First-principles data

GeBi2Te4 (R-3m, No. 166), P substituting for Bi, 1/8 substitution; HSE06 (remark: doubtful: it includes the strain energy of another functional's geometry); substitution energy: 1.2 eV
A15 V3Pd, Zn substituting for vanadium, 1/24 substitution; r2SCAN; substitution energy: 0.0 eV
YGeS (I4/mmm, No. 139), Bi substituting for Ge, 1/10 substitution; r²SCAN+rVV10 (remark: doubtful); substitution energy: -0.2 eV
In4Se3S (Imm2), Sb substituting for Se (site 1 of 3), 1 in 12; r²SCAN+rVV10; substitution energy: 2.3 eV
La8RuIrPt2 (P2/m, No. 10), Ga substituting for Pt, 1/8 substitution; MACE-MPA-0 (machine-learned potential); substitution energy: 2.0 eV
Hg2STe (P-4m2), P substituting for Te, 1 in 8; vdW-DF3-opt2 (remark: doubtful: it includes the strain energy of another functional's geometry); substitution energy: 0.8 eV
Ta2Se (P4/nmm, No. 129), Mg substituting for Ta (13-fold site), 1/16 substitution; PET-OMAD-S (machine-learned potential) (remark: doubtful: it includes the strain energy of another functional's geometry); substitution energy: 0.3 eV
B6P5As (Cm, No. 8), Se substituting for P (site 2 of 5), 1/10 substitution; AM05 (remark: doubtful: it includes the strain energy of another functional's geometry); substitution energy: 2.2 eV
HfZr2Se3Te3, As substituting for Te (site 3 of 3) in a sheet, 1 in 9; r²SCAN+SOC (remark: doubtful: it includes the strain energy of another functional's geometry); substitution energy: 0.9 eV
chalcopyrite zinc silicon arsenide (I-42d, No. 122), Ge substituting for Zn, 1/10 substitution; r²SCAN+rVV10; substitution energy: 2.5 eV
HfIr5Al4 (P4/mmm), Ag substituting for Ir (13-fold site), 1 in 20; PBEsol; substitution energy: 1.8 eV
Ca3SiO (Imma, No. 74), Na substituting for Ca (11-fold site), 1/18 substitution; SevenNet-l3i5 (machine-learned potential); substitution energy: 0.9 eV
Ca2Ni4InSb3 (C222, No. 21), Ba substituting for Ca, 1/6 substitution; PBEsol; substitution energy: 0.2 eV
InGa3Se4 (Pmm2, No. 25), I substituting for Se (site 2 of 4), 1/16 substitution; N12 (remark: doubtful: it includes the strain energy of another functional's geometry); substitution energy: 1.5 eV
L12 TiRh3, Ca substituting for Rh, 1/24 substitution; r²SCAN+SOC (remark: doubtful: it includes the strain energy of another functional's geometry); substitution energy: 2.2 eV
MgZnAl4O8 (R3m), N substituting for O (next to 2 Al, 1 Mg and 1 Zn), 1 in 16; r2SCAN; substitution energy: 5.6 eV
In2Ga2Al3N7 (Cm, No. 8), Ge substituting for Al (site 3 of 3), 1/6 substitution; r²SCAN+D3(BJ)-ATM; substitution energy: 4.1 eV
SbBO3, P substituting for Sb in a sheet, 1/6 substitution; PBEsol; substitution energy: -0.3 eV
PtTe (R-3m, No. 166), Na substituting for Pt, 1/14 substitution; PET-MAD-S 1.6 (machine-learned potential) (remark: doubtful: it includes the strain energy of another functional's geometry); substitution energy: 1.3 eV
molybdenum disilicide (Pnma, No. 62), As substituting for Si (10-fold site), 1/16 substitution; PBEsol; substitution energy: 0.7 eV
A15 Nb3Pt (Pm-3n, No. 223), vanadium substituting for Pt, 1/8 substitution; r2SCAN; substitution energy: 1.1 eV
MAX-phase Ta2GaC, Li substituting for Ta, 1/16 substitution; r²SCAN+SOC (remark: doubtful: it includes the strain energy of another functional's geometry); substitution energy: 1.0 eV
In2Al4As5Sb (P3m1, No. 156), Ga substituting for Al (site 2 of 4), 1/16 substitution; HSE06 (remark: doubtful: it includes the strain energy of another functional's geometry); substitution energy: 0.4 eV
LaYIn6 (P4/mmm, No. 123), Tl substituting for In (next to 8 In, 2 La and 2 Y), 1/24 substitution; r2SCAN; substitution energy: 0.3 eV
AlB4P3As2 (R3m, No. 160), Ge substituting for P (site 1 of 3), 1/12 substitution; PBEsol; substitution energy: 1.2 eV
LiZrPdAl (F-43m, No. 216), Be substituting for Li, 1/8 substitution; r2SCAN; substitution energy: 0.7 eV
TaW2MoP4 (P-6m2, No. 187), S substituting for P (next to 3 Ta and 3 W), 1/16 substitution; PBEsol; substitution energy: 0.4 eV
TiMo2Mn (F-43m, No. 216), vanadium substituting for Mn, 1/8 substitution; HSE06; substitution energy: -2.0 eV
Ba2SiTe4 (P2_1/m, No. 11), Sr substituting for Ba (site 2 of 2), 1/8 substitution; PBEsol; substitution energy: 0.5 eV
La6IrP2Se3 (P-1, No. 2), Cl substituting for Se (site 2 of 2), 1/9 substitution; r2SCAN; substitution energy: 0.4 eV
luzonite Cu3AsS4, Ga substituting for Cu (site 1 of 2), 1/12 substitution; HSE06 (remark: doubtful: the run may have ended in a false, metastable or unconverged electronic or spin state); substitution energy: 0.4 eV
cadmium indate (I4_1/amd, No. 141), Sn substituting for Cd, 1/4 substitution; PBEsol; substitution energy: 0.2 eV